Simulation summary

## LaMgZn2 in Cmcm
GGA-PBEsol results
cell volume per atom: 21.9 Å³ per atom

## Ti2TcNi in Fm-3m
r²SCAN results
cell volume per atom: 14.1 Å³ per atom

## C3HS5Br in P1
HSE results
calculated band gap Eg: 1.84 eV

## antimony(III) fluoride in Pm-3m
r²SCAN+rVV10 results
net magnetization: 0.00 μ_B/atom

## LiY2H6 in Immm
r²SCAN results
heat of formation: -0.59 eV/atom

## MnO(SeO3) in P21/m
r²SCAN+rVV10 results
heat of formation: -1.33 eV/atom

## potassium hydrogen selenite in P-1
r²SCAN+rVV10 results
density ρ: 3.24 g/cc
energy above the convex hull of competing phases: 22 meV/atom
atomization energy per atom: 3.73 eV/atom

## Mg3Rh in P4/mmm
r²SCAN results
net magnetization: 0.00 μ_B/atom

## Sr3Cu2Fe2O5S2 in I4/mmm
r²SCAN results
density ρ: 5.32 g/cc
energy above the convex hull of competing phases: -15 meV/atom
atomization energy per atom: 5.01 eV/atom

## Li3BeBrF4 in R3m
HSE results
calculated band gap Eg: 7.35 eV

## SrBeSi2N4 in P-62c
PBE0 results
Eg^PBE0: 4.91 eV

## L12 Pd3Pb
r²SCAN results
density ρ: 12.92 g/cc
DOS(EF): 0.172 per eV per atom
measured: density 13.32 g/cm³ (synthetic)

## Rb3GeSe3 in C2/m
r²SCAN+rVV10 results
density ρ: 3.95 g/cc
energy above the convex hull of competing phases: -23 meV/atom
atomization energy per atom: 3.27 eV/atom

## Cs2OsO4Cl2 in C2
r²SCAN+rVV10 results
density ρ: 4.07 g/cc
energy above the convex hull of competing phases: 47 meV/atom
atomization energy per atom: 4.25 eV/atom

## CH3Br in Cmc21
HSE results
calculated band gap Eg: 5.95 eV

## LiMnAuGa in F-43m
r²SCAN results
heat of formation: -0.39 eV/atom

## MnVF8 in C2/m
r²SCAN+U+rVV10 results
cell volume per atom: 11.8 Å³ per atom

## BaTaO2F3 in P4/nmm
r²SCAN results
mean sound velocity (Debye average): 2.89 km s⁻¹
longitudinal sound velocity along the fastest direction: 6.42 km s⁻¹
slowest speed of sound in any crystal direction: 2.26 km s⁻¹
characteristic acoustic impedance of the polycrystalline material: 31.0 MRayl
κ_min (Cahill, 300 K): 0.88 W/(m K)

## BeFeN2 in Pna2_1
r²SCAN results
maximum atomic magnetic moment μ_max: 2.32 Bohr magnetons
magnetization: 0.00 T
magnitude of the spin polarisation P at the Fermi energy: 0.0 %
energy of the lowest non-ferromagnetic order relative to the ferromagnetic state: -360 meV per magnetic atom

## CsTaSe3 in P6_3mc
HSEsol results
net magnetization: 0.00 μ_B/atom

## La5OsS3Cl in Cm, nonmagnetic calculation
r²SCAN results
heat of formation: -1.86 eV/atom

## Li2Ag5F12 in Pnnn
r²SCAN results
density ρ: 5.04 g/cc
energy above the convex hull of competing phases: 46 meV/atom
atomization energy per atom: 3.15 eV/atom

## Ni2AlSi3 in Pn-3m
r²SCAN results
heat of formation: -0.47 eV/atom

## Rh5B2 in C2/m
r²SCAN results
density ρ: 10.83 g/cc
energy above the convex hull of competing phases: 40 meV/atom
atomization energy per atom: 5.88 eV/atom
DOS(EF): 1.07 per eV per atom